[r2SCAN+U] Ni2VO3(AsO4) in Cc, monoclinic: V/N = 12.9 Å³/atom
[r2SCAN meta-GGA] SrIrO4 in P21/c: V/N = 14.7 Å³/atom
[r2SCAN+U] MnAlBO5 in Pnnm: V/N = 9.6 Å³/atom
[r2SCAN meta-GGA] ScMo in P4/nmm: V/N = 19.6 Å³/atom